DFT results

rev-vdW-DF2//r²SCAN+rVV10 gives the reaction OH* + aniline → NHPh* + H2O on amorphous TiO2 surface bearing 4.1 OH groups per nm² (lateral cell area: 1.46 nm²) (remark: r2SCAN+rVV10 missed its lab check on barriers; one patch of a glass that a learned potential made) an activation barrier (from the adsorbed state) of 1.05 eV and a transition-state energy (relative to the separated reactants) of -0.07 eV. DFT-r2SCAN gives an O atom (bonded to 2 In and 2 Zn; 3.98 Å from the defect) at an O vacancy holding one H (charge -1; as H on metal; the missing O was bonded to 3 In and 1 Ga; nearest metals Ga at 2.0 Å, In at 2.2 Å, In at 2.3 Å, In at 2.7 Å and In at 3.0 Å) in low-density a-InGaZnO4 model with ρ = 5.53 g·cm⁻³ (remark: such values missed their lab check; a learned potential made the glass; metals trap two of the electrons, and in HSE06 such forms are almost never as stable as charge +1) a quadrupole coupling C_Q of ¹⁷O of -3.47 MHz and a field-gradient asymmetry η of 0.14. ωB97M-V/SMD//B3LYP-D4 gives the aqueous cleavage of the Si-O bond of Si(OH)3-OH by HF2⁻ with NH4⁺ (associative reaction path, 1 M etchant as a preformed complex, 3 added explicit waters) (remark: this method missed its lab check) a Gibbs energy barrier at 25 °C (largest rise from the reactants or any minimum reached first) of 48.4 kJ/mol and a log10 of the Eyring rate per bond in s⁻¹ (25 °C, 1 mol/L of preassociated etchant) of 4.3. HSE06 (relaxed in HSE06) gives interstitial H2 in an amorphous In–Ga–Zn oxide with atomic ratio In:Ga:Zn = 2:1:3 (averaged over sites lining the voids) (remark: a learned potential made the glass; not checked against measurements) a lowest single-hop barrier (charge 0, from H2 to one H on metal and a hydroxyl) of 0.51 eV and a lowest single-hop barrier (charge 0, H2 moves to another place) of 1.03 eV. transition-state theory on ωB97M-V//r²SCAN+rVV10 predicts that Mo(CO)6 adsorbed on a full inhibitor layer of acetic acid (bound by AcOH + OH* → C2H3O2* + H2O; 3.4 per nm²) on amorphous SiO2 surface bearing 4.1 OH groups per nm² (1.45 nm² periodic slab, gas held at 10 Pa) (remark: not checked against measurements; one patch of a glass that a learned potential made; the slab has a lower form; with estimated vibrations) has a log10 of the equilibrium fractional coverage by the intact molecule, ignoring reactions (250 °C) of -6.1. optB88-vdW//rev-vdW-DF2 predicts that Al(N(CH3)2)(CH3) adsorbed on Mo(110) (remark: the same calculation in rev-vdW-DF2 missed its lab check) has a formation energy (against Al(s), CH4(g), NH3(g) and H2(g)) of -0.06 eV. transition-state theory on optB88-vdW//r²SCAN+rVV10 gives pentakis(dimethylamido)tantalum adsorbed on a full inhibitor layer of bis(dimethylamino)dimethylsilane (bound by SiMe2(NMe2)2 → SiC6H17N2* + ½ H2; 1.9 per nm²) on pristine Ru(0001) (1.57 nm² periodic slab, gas held at 10 Pa) (remark: not checked against measurements; with estimated vibrations) a log10 of the equilibrium fractional coverage by the intact molecule, ignoring reactions (250 °C) of -7.8. DFT-PBEsol predicts that rutile TiO2 with 1 Zr for Ti in 8 formula units ((110) film clamped to the lattice of MoO2, space group Cm, the ideal rutile cell's axes a ≤ b) (remark: not checked against measurements; for one orientation of the dopants; undoped rutile TiO2 comes out much too soft; includes local shifts around the defects) has a mean polar displacement of Ti along a of 0.032 Å, a mean polar displacement of Ti along b of 0.032 Å and a mean polar displacement of Ti along c of 0.002 Å. optB88-vdW//rev-vdW-DF2 gives the elementary step acac* + CH3OH* -> Hacac* + CH3O* on the Ir(211) surface (Hacac: acetylacetone (enol), acac: acetylacetonate) (remark: the same calculation in rev-vdW-DF2 missed its lab check) an activation barrier from the separately adsorbed reactants of 0.58 eV. DFT-r2SCAN gives an O atom (neighbours Ga at 1.84 Å (which has 4 O), Ga at 1.96 Å (5 O), Zn at 2.02 Å (4 O); 1.92 Å from the defect) at an O vacancy (charge +2; the missing O was bonded to 2 Ga and 1 Zn; nearest metals Ga at 1.9 Å, Ga at 2.0 Å, Zn at 2.2 Å, Zn at 3.1 Å and Ga at 3.2 Å) in amorphous Ga-Zn oxide (Ga:Zn = 1:1) (remark: not checked against measurements; a learned potential made the glass; without the cell's charged background, about 0.2 eV higher per unit of positive charge; with the core hole its sign may differ) an initial-state O 1s binding-energy shift (relative to its element's mean in the defect-free film) of 0.29 eV and an initial-state O 1s binding-energy shift (relative to the same atom without the defect) of 1.06 eV. r²SCAN+rVV10 gives the reaction Mg* + 2 F* + 2 SiBr4(g) → Mg vacancy + MgBr2(g) + 2 SiFBr3(g) at a top Mg atom (originally bonded to 5 F) on MgF2 (110) (lateral cell area of 1.58 nm²) (remark: this method missed its lab check on which materials etch) an overall reaction energy per atom removed of 4.51 eV. DFT-HSE06 predicts that an interstitial Ti atom in cubic diamond (C) (charge-neutral) (remark: from a small supercell, whose images affect the defect strongly) has a distance from Ti to C (the 3 nearest C) of 1.79 Å, a stretching force constant between Ti and C (the 3 nearest C) of 28.6 eV/Å², a distance from Ti to C (the 4th nearest C) of 1.82 Å, a stretching force constant between Ti and C (the 4th nearest C) of 42.9 eV/Å², a distance from Ti to C (the 5th to 7th nearest C) of 1.89 Å and a stretching force constant between Ti and C (the 5th to 7th nearest C) of 19.5 eV/Å². r²SCAN+rVV10 on rescaled r²SCAN geometries gives F bound to the Al vacancy in NiAl (Pm-3m) (F coordinated by 2 Al, one Ni displaced from its lattice site onto the Al sublattice, vacancy formation energy included, referenced to F2 gas and elemental Al) (remark: not checked against measurements) a solution energy (without zero-point energy) of 0.40 eV and a solution energy (with zero-point energy from r2SCAN) of 0.41 eV. r²SCAN ΔSCF on r²SCAN+rVV10 geometries predicts that a Ru atom (bonded to 4 O) of intact adsorbed RuO4 on bare W(110) surface (coverage = 0.88/nm2) (remark: not checked against measurements; partly dissociated, with a bond stretched by over 18%; at best metastable, as a reacted form is lower; less sure for a transition metal in a compound) has a core-level Ru 3d5/2 binding-energy shift (relative to Ru bonded to 4 O in gaseous RuO4, after adding the adsorbate-free surface's work function) of -9.77 eV, an initial-state part of the Ru 3d5/2 shift (relative to Ru bonded to 4 O in gaseous RuO4, after adding the adsorbate-free surface's work function) of -5.59 eV and a final-state (screening) part of the Ru 3d5/2 shift (relative to Ru bonded to 4 O in gaseous RuO4, after adding the adsorbate-free surface's work function) of -4.18 eV. transition-state theory on optB88-vdW//r²SCAN+rVV10 gives the reaction MoOCl4 → MoOCl3* + Cl* at a full inhibitor layer of butylphosphonic acid (bound by BuPO3H2 → PC4H10O3* + ½ H2; 5.6 per nm²) on clean (100) surface of TiN (1.78 nm² periodic slab, gas held at 10 Pa) (remark: not checked against measurements; a surface atom is drawn up, over an unknown barrier; each molecule is taken to wait as the bound ion; from a constrained structure, not a true saddle; its electronic state is in doubt; the adsorbed precursor is ionized, so this holds only at about one per cell; the final products' energy is unknown; with estimated vibrations) a log10 of the net rate per site in s⁻¹, ignoring competing reactions (250 °C) of -49.3, a log10 of the net rate per site in s⁻¹, ignoring competing reactions (400 °C) of -38.5 and a log10 of the net rate per site in s⁻¹, ignoring competing reactions (550 °C) of -31.8. LC-ωPBE-D3(BJ)/SMD//B3LYP-D4 predicts that Si nitride Si-N scission by H2SO4 (Si(NH2)3-NHSiH3 cluster, aqueous phase) (associative reaction path, 1 M etchant as a preformed complex, 3 added explicit waters) (remark: this method missed its lab check) has a Gibbs energy of the reactant complex relative to the separated reactants (25 °C) of -45.6 kJ/mol, a Gibbs energy of the first transition state relative to the separated reactants (Si-O forms, 25 °C) of -41.5 kJ/mol, a Gibbs energy of the first intermediate relative to the separated reactants (adduct, 25 °C) of -60.3 kJ/mol, a Gibbs energy of the second intermediate relative to the separated reactants (adduct, 25 °C) of -104.0 kJ/mol, a Gibbs energy of the third transition state relative to the separated reactants (H transfer, 25 °C) of -104.6 kJ/mol and a Gibbs energy of the third intermediate relative to the separated reactants (adduct, 25 °C) of -111.6 kJ/mol. LC-ωPBE-D3(BJ)/SMD//B3LYP-D4 predicts that the breaking of the Ge-H bond by aqueous HF2⁻ in germanium modeled as the cluster GeH(GeH3)(OH)-H (plus 3 explicit H2O, etchant conc. 1 M, proceeding associatively on a path other than the lowest found) (remark: this method missed its lab check; rough, as a constrained structure stands in for a saddle; ωB97M-V's barriers for Ge and SiGe are far above those from measured etch rates) has a Gibbs energy barrier at 25 °C (largest rise from the reactants or any minimum reached first) of 127.0 kJ/mol. r²SCAN+rVV10 predicts that the reaction Si-O + H2O → Si-OH + H-O of one molecule with one Si-O bond in amorphous Y2Si2O7 network (at one 1.62 Å bond picked as typical, with the attacked Si bonded to 4 O, and the leaving O to 1 Si and 2 Y at angles of 96° and 122° to the bond, in the product) (remark: a learned potential made the glass; other bonds change too; the molecule splits at another bond first; the attacked bond doesn't fully break) has a Bader charge of the attacked Si of 3.23 e, a Bader charge of the leaving O of -1.46 e, a Bader charge of the molecule's O of -1.46 e and a Bader charge of the transferred H of 0.65 e. r²SCAN+rVV10 gives a surface Ru atom (bonded to 6 Al and 4 Ru, and to C and S of the adsorbate; 0.2 Å above the adsorbate-free surface's top heavy atom) beside reacted thiophene (rearranged) on bare RuAl (110) substrate (coverage = 1.00/nm2) (remark: other products may be lower) a shortest bond length Ru-Al of 2.63 Å, a longest bond length Ru-Al of 2.75 Å, a shortest bond length Ru-Ru of 2.89 Å, a longest bond length Ru-Ru of 3.14 Å, a bond length Ru-C (to the adsorbate) of 2.12 Å and a bond length Ru-S (to the adsorbate) of 2.33 Å. rev-vdW-DF2//r²SCAN+rVV10 gives the reaction O-H* + Hf(NEtMe)4 → O-Hf(NEtMe)3* + HNEtMe (first ligand exchange) on hydroxylated m-HfO2(001) with 7.6 bridging OH groups per nm² (1.06 nm² slab cell) (remark: r2SCAN+rVV10 missed its lab check on barriers; no saddle was found; the barrier from the intact adsorbed state is unknown) an overall barrier (largest rise from any state to a later one, desorption included) of 0.49 eV. B2GP-PLYP-D3(BJ)//ωB97X-D3(BJ) gives the gas-phase dissociative electron attachment e⁻ + CFI → CI + F⁻ (remark: not checked against measurements) a thermochemical threshold energy at 0 K of 1.49 eV. PBE0-D3(BJ)/SMD//B3LYP-D4 predicts that the aqueous cleavage of the Si-Si bond of SiH2(OH)-SiH2PH2 (a cluster model of phosphorus-doped silicon) by water (competing associative path, not the lowest found, 3 extra explicit waters, pure water) (remark: this method missed its lab check) has a Gibbs energy barrier at 25 °C (largest rise from the reactants or any minimum reached first) of 99.4 kJ/mol. DFT-HSE06 predicts that Hf0.5Zr0.5O2:(Gd,Ta) in the polar Pca2₁ phase, on 6.25% and 6.25% of cation sites respectively (fully relaxed, one Hf14Zr14Gd2Ta2O64 special quasirandom structure (SQS), single-domain, x_1 along the long axis and x_3 along P, with P referenced to fluorite) (remark: not checked against measurements) has an elastic constant C11 of 345 GPa, an elastic constant C22 of 402 GPa, an elastic constant C33 of 392 GPa, an elastic constant C23 of 130 GPa, an elastic constant C13 of 101 GPa and an elastic constant C12 of 133 GPa. unimolecular rate theory on ωB97M(2)//PBE0-D3(BJ) predicts that gaseous SiBr2I2 (10 Pa in 100 Pa of N2) (remark: the same calculation in ωB97M-V missed its lab check on main-group rates) has a log10 of an upper bound on the total one-step unimolecular decomposition rate in s⁻¹ (100 °C) of -23.2, a log10 of an upper bound on the total one-step unimolecular decomposition rate in s⁻¹ (200 °C) of -15.3, a log10 of an upper bound on the total one-step unimolecular decomposition rate in s⁻¹ (300 °C) of -10.3, a log10 of an upper bound on the total one-step unimolecular decomposition rate in s⁻¹ (400 °C) of -6.9 and a temperature at which an upper bound on the total one-step unimolecular decomposition rate reaches 0.01 s⁻¹ of 640 °C. r²SCAN+rVV10 predicts that initially bare Cu(100), after adsorbing 11.8 I per nm² (1.01 nm² cell) (remark: a rebuilt layer, which a real surface needn't reach) has a number of broken back bonds in the cell of 21. LAK gives Pd3S (Cmcm) (relaxed using the r2SCAN functional, b the shortest axis and a the longest) a mean Fermi velocity of 4.91 ×10⁵ m/s. DFT-r2SCAN gives an In atom (bonded to 5 O; 3.79 Å from the defect) at an O vacancy holding one H (charge +1; as H on metal; the missing O was bonded to 2 In and 2 Ga; nearest metals Ga at 1.8 Å, Ga at 2.1 Å, In at 2.5 Å, In at 2.5 Å and Zn at 3.2 Å) in amorphous In-Ga-Zn-O (In:Ga:Zn = 4:2:3) (remark: such values missed their lab check, which had only other elements; a learned potential made the glass) a quadrupole coupling C_Q of ¹¹⁵In of -153 MHz and a field-gradient asymmetry η of 0.70. r²SCAN with half a core hole predicts that an O atom (neighbours In at 2.09 Å (which has 5 O), In at 2.18 Å (6 O), In at 2.21 Å (5 O), Zn at 2.25 Å (4 O)) in amorphous In-Ga-Zn-O (In:Ga:Zn = 5:1:6) (sample from quench run 3, no defects, structurally rearranged to lower energy, line broadening of 1 eV, absolute energy scale set by the measured peak of ZnO) (remark: not checked against measurements; a learned potential made the glass) has a peak cross-section of the O K-edge absorption (1st of 2 peaks) of 1.22 Mb and a peak cross-section of the O K-edge absorption (2nd of 2 peaks) of 0.82 Mb. scalar-relativistic LDA predicts that an isolated pair of neutral Os and Au atoms (lowest electronic state found, relative to the separate atoms) (remark: not checked against measurements) has an interaction energy (1 Å apart) of 319.8 eV and an interaction energy (1.1 Å apart) of 196.8 eV. DFT-PBEsol predicts that the band of the bend of SiH bonded to three Si (2 modes per cell) at the reacting site before the step Si-H* + Si(nPr)(OMe)3 → Si-Si(nPr)(OMe)2* + MeOH on H–Si(100)(2×1) with one Si–H bond per dimer atom (lateral cell size 1.2 nm²) has a harmonic wavenumber (intensity-weighted mean) of 582 cm-1. DFT-PBEsol gives a Mo/a-Al2O3/Mo metal–insulator–metal (MIM) stack with (110) electrode faces (remark: one small model of the interface) a number of Bader electrons gained by the electrode per interface area of -1.94 per nm². a mean-field microkinetic model on rev-vdW-DF2 (worse than guessing on published processes) predicts that thermal AB-cycle ALD of RhAl (A = RhF6, B = AlH(CH3)2) on Al/Rh-terminated RhAl(110) (doses: 10 Pa for 2 s then 100 Pa for 10 s, with 5 s purges) (remark: this model missed its lab check; saturation is unsure, as dense layers rebuild the surface; no growth of RhAl, with solid C favoured; that may be false, as this functional puts deposition too far uphill; a gap in growth may be false, as a full layer can jam in the model) has a net Al growth per cycle (200 °C) of 0.00 atoms/nm² and a net Rh growth per cycle (200 °C) of 0.00 atoms/nm².